Simulation summary

amorphous SiBCN with 8% H (modelled as Si28B24N54C8H10), reaction Si-N + CH3OH → Si-OCH3 + H-N of one molecule with one Si-N bond, at one 1.78 Å bond picked as typical, with the attacked Si bonded to 4 N, and the leaving N to 3 Si at angles of 111° and 122° to the bond | PBE0-D3(BJ) on r2SCAN+rVV10 geometries (remark: the glass is a bond-switching model; this glass's gap and easiest reactions may be those of defects) | computed electronic gap of the cell at k = 0 before the gas molecule enters: 4.30 eV | computed E$_g$ (supercell, Γ, pre-reaction complex): 4.36 eV | computed E$_g$(Γ) at the transition state: 4.34 eV | computed HOMO–LUMO gap of the product cell at Γ: 4.30 eV
amorphous sp²-bonded BN, reaction B-N + HCl → B-Cl + H-N of one molecule with one B-N bond, at one 1.44 Å bond picked for a low transition state, with the attacked B bonded to 3 N, and the leaving N to 3 B at angles of 106° and 112° to the bond | PBE0-D3(BJ) on r2SCAN+rVV10 geometries (remark: the glass is a bond-switching model; the highest of 2 saddles) | computed E$_g$(Γ) at the transition state: 4.01 eV
HfSiO$_4$ in the amorphous state, reaction Si-O + NH3 → Si-NH2 + H-O of one molecule with one Si-O bond, at one 1.59 Å bond picked as typical, with the attacked Si bonded to 4 O, and the leaving O to 1 Si and 1 Hf at an angle of 157° to the bond | PBE0-D3(BJ) on r2SCAN+rVV10 geometries (remark: a learned potential made the glass; the attacked bond doesn't fully break) | computed HOMO–LUMO gap of the product cell at Γ: 6.57 eV
SnO$_2$ in the amorphous state, reaction Sn-O + H2O → Sn-OH + H-O of one molecule with one Sn-O bond, at one 2.22 Å bond picked as typical, with the attacked Sn bonded to 7 O, and the leaving O to 3 Sn at angles of 113° and 139° to the bond | PBE0-D3(BJ) on r2SCAN+rVV10 geometries (remark: a learned potential made the glass) | computed electronic gap of the cell at k = 0 before the gas molecule enters: 2.87 eV | computed E$_g$ (supercell, Γ, pre-reaction complex): 2.86 eV